Computed values

r²SCAN predicts that Ir2Pd2CoNi3Si4 (Fmm2) (+1.5% shear strain between [010] and [100]) has a calculated VBM–CBM gap of 0.00 eV. HSE06 predicts that ZnSe (R3m) has a ΘD (elastic) of 275.0 K. In experiments on ZnSe (F-43m), the Debye temperature is 270 K (calorimetric, T to 0 limit, from fit to heat capacity data). N12 predicts that CuPbF6 (P-3, trigonal) (remark: doubtful: it includes the strain energy of another functional's geometry) has a formation enthalpy of -1.76 eV/atom. r2SCAN+rVV10 predicts that C4H8N10O8 (P-1, triclinic) (remark: doubtful) has an electron band mass of 4.23 m_e. RS-DDH gives GaSCl (P3m1) a calculated VBM–CBM gap of 4.49 eV. PET-OMAD-S (machine-learned potential) gives Pd4Tl3 (R-3, rhombohedral) a Hill shear modulus of 26.31 GPa, a Young's modulus E in the Hill approximation of 73.38 GPa, an elastic stiffness c11 of 158.7 GPa, an elastic stiffness c12 of 110.7 GPa, an elastic stiffness c13 of 77.00 GPa and an elastic stiffness c33 of 196.3 GPa. PBEsol gives Pd3Co5 (Pmm2, orthorhombic) a cell volume per atom of 12.1 Å^3/atom. r²SCAN gives MnFe3PtNi3 (Imm2, orthorhombic) (-0.5% biaxial strain in the (001) plane) a cell volume per atom of 12.2 Å^3/atom. HSE06 predicts that TaPd5Si (P4/mmm, tetragonal) (remark: without LO-TO splitting) has a highest-frequency Γ mode without LO–TO splitting of 352 cm^-1. PBEsol gives AlHf2NbO8 (I-4m2) (-2.4% biaxial strain in the (001) plane) a calculated VBM–CBM gap of 2.54 eV. PBEsol predicts that Ti2MnFeIr2Al2 (P-4m2, tetragonal) has a lowest q = 0 optical phonon frequency ν_opt (minus sign if imaginary) of 126.4 cm^-1. rev-vdW-DF2 gives Ti6PtIn (Pm-3, cubic) (at 6 GPa) a cell volume per atom of 16.0 Å^3/atom. r²SCAN predicts that GaAlBSb3 (Cc, monoclinic) (P1 order with 71% unlike pairs) has a cell volume per atom of 25.0 Å^3/atom. r2SCAN+D3(BJ) predicts that ordered W0.5Mo0.5S2 (Cmm2, orthorhombic) has a unit-cell parameter a of 3.178 Å, a b-axis length of 12.53 Å, a c of 5.484 Å, a calculated density of 6.209 g/cm^3 and an avg. NN distance rNN of 2.400 Å. B1WC gives Cs5AuO2Se (P4/mmm, tetragonal) a calculated VBM–CBM gap of 2.43 eV. PBEsol predicts that Fe3In2 (R-3m, rhombohedral) has a formation enthalpy of 0.11 eV/atom. MACE-MPA-0 (machine-learned potential) predicts that Al4TeSe5 (C2) (remark: without LO-TO splitting) has a highest-frequency Γ mode without LO–TO splitting of 318 cm^-1. HSE06 gives Ge2ZrSnO6 (P4/mmm) a cell volume per atom of 13.3 Å^3/atom. PET-OMAD-S (machine-learned potential) predicts that SrPb2SnTe3S (Pm, monoclinic) has a cell volume per atom of 32.1 Å^3/atom. GW (G0W0@HSE06) gives CB4Cl6O (R3m, rhombohedral) (at 1 GPa) a calculated VBM–CBM gap of 7.03 eV. HISS+SOC gives Ca5Ga4Sn (P4/mmm, tetragonal) a calculated VBM–CBM gap of 0.00 eV. OFR2 gives Rh (Fm-3m) (+2% biaxial strain in the (110) plane, other dimensions held) a density of states within about 0.2 eV of the Fermi energy of 1.390 states/eV per atom, an average Fermi velocity of 5.791 10⁵ m/s, a ΔE vs. the undeformed cell of 21.76 meV atom⁻¹ and a ⟨σ∥⟩ (tension positive) of 12.74 GPa. HSE06 gives RuPt4NiSi4 (Amm2, orthorhombic) a calculated VBM–CBM gap of 0.00 eV. SevenNet-0 (machine-learned potential) gives Sr2ZrPbO6 (I4/m) a formation enthalpy of -2.49 eV/atom. r2SCAN+rVV10 predicts that Sc2InSe (R3m, rhombohedral) (on the lattice of Sc2InS) has a calculated VBM–CBM gap of 0.00 eV. revM06 predicts that chalcopyrite CdSiAs2 (I-42d) has a calculated Eg^dir of 2.792 eV. In the lab, CdSiAs2 (I-42d) shows a band gap of 1.55 eV (chalcopyrite, at Γ). HSE06 predicts that ordered Cd0.25Zn0.75O (R-3m, rhombohedral) (+1% biaxial strain in the (0001) plane) has an E_onset (α = 10 μm⁻¹) of 3.618 eV, a power reflection coefficient at 589 nm of 13.86 %, a refractive index at 589 nm of 2.186, a 589 nm extinction coefficient of 0.001, a refractive index at 193 nm of 2.217 and a 193 nm extinction coefficient of 0.679. WC gives MnPtNiSn (F-43m) (at 4 GPa) a magnetization M of 0.99 μB per atom. PET-OMat-S (machine-learned potential) predicts that TiSn3S6Se2 (C2, monoclinic) (at 1 GPa) has a cell volume per atom of 23.7 Å^3/atom. optB88-vdW predicts that ordered Mg0.5Zn0.5HfPt2 (R-3m, rhombohedral) has a density of states within about 0.2 eV of the Fermi energy of 0.506 states/eV per atom. PBEsol gives Fe2PdPtTe8 (C2/m, monoclinic) (-1% biaxial strain in the (001) plane) a cell volume per atom of 22.9 Å^3/atom. HISS predicts that CaLaAg2Pb2 (P-3m1) has a density of states within about 0.2 eV of the Fermi energy of 0.316 states/eV per atom.